Calculated properties

| Compound | Symmetry | Case | Functional | Remark | Result |
|---|---|---|---|---|---|
| VWBC | Pm | - | DFT (LDA) | doubtful: it includes the strain energy of another functional's geometry | VWB2–VWC2 mixing energy (Amm2 endmembers as reference) 227.9 meV per atom |
| tetragonal Ti3Ru2Cu | P4/mmm | - | r²SCAN+rVV10 | - | density of electronic states g(E) within roughly 0.4 eV on either side of the Fermi level 0.629 states/eV per atom |
| monoclinic AuAgBiSe3 | P2_1/m | neutral silver vacancy, simulation box of 24 atoms | BEEF-vdW | doubtful: the cells may differ in a second way, such as a distortion that only some of them made, so their differences needn't come from the stated change | density of electronic states g(E) within roughly 0.4 eV on either side of the Fermi level 0.157 states/eV per atom |
| tetragonal IrO2(101) | P4_2/mnm | 7.7 Å slab | r²SCAN+D3(BJ) | - | surface energy per unit area 2.2 J m-2 |
| VRh8 | - | (100) film, t_film ≈ 8 Å, surface ∥ parent {110}_cubic, outermost Rh → Co | DFT (r2SCAN) | doubtful | work function 4.4 eV |
| tetragonal CaRuFeSi2 | I-4m2 | nickel on the iron site, 1 in every 5 substituted | BLYP | - | density of electronic states g(E) within roughly 0.4 eV on either side of the Fermi level 0.658 states/eV per atom; spin polarisation of the electronic states near the Fermi level -31.31 %; net magnetic moment of the simulation cell (spin only) 5.907 μB; largest local magnetic moment (spin contribution) 1.529 μB |
| rhombohedral Zr2AlN(11-20) | R-3m | 8.0 Å slab | DFT (PBEsol) | - | work function 3.3 eV |
| Au2Ag | Cmcm | (100) surface, 4.1 Å film | r²SCAN+D3(BJ) | - | surface energy per unit area 1.4 J m-2 |
| tetragonal Ag9ZnAl2 | P4/mmm | platinum on the silver site (site 3 of 4), 1 in every 18 substituted | DFT (LDA) | - | density of electronic states g(E) within roughly 0.4 eV on either side of the Fermi level 0.306 states/eV per atom |
| AlB2-type YB2 | P6/mmm | (10-11) surface, 15.9 Å film | SG4 | - | work function 3.1 eV |
| monoclinic Sc3SiSe(100) | P2_1/m | 14.9 Å slab | mBEEF | doubtful: it includes the strain energy of another functional's geometry | surface energy per unit area 0.8 J m-2 |
| triclinic CdGa2Se2Te2 | P1 | germanium on the gallium site (site 1 of 2), 1 in every 10 substituted | DFT (r2SCAN) | - | net magnetic moment of the simulation cell (spin only) 1 μB; largest local magnetic moment (spin contribution) 0.138 μB |
| AuCu2Zn | Pmm2 | Ga substituting for Zn, 1 in 8 | DFT (r2SCAN) | - | lattice parameter along the a axis 2.796 Å; b 3.500 Å; c 5.557 Å; doped-site bond distance d_avg, averaged over the 12 nearest neighbours 2.705 Å; relative variation of the volume per atom 0.238 % |
| Mg2Sc3GaO8 | Cm | neutral Sc vacancy (site 3 of 3), 28-atom cell, from the pure elements | DFT (r2SCAN) | - | defect formation enthalpy ΔH_f 14.3 eV |
| ThSi2 | P6/mmm | - | r²SCAN+SOC | - | density of electronic states g(E) within roughly 0.2 eV on either side of the Fermi level 0.450 states/eV per atom; average v_F 6.690 10⁵ m/s |
| monoclinic CaSn2Se3 | C2/m | - | OFR2 | - | directionally averaged hole effective mass (harmonic mean) 0.147 mₑ |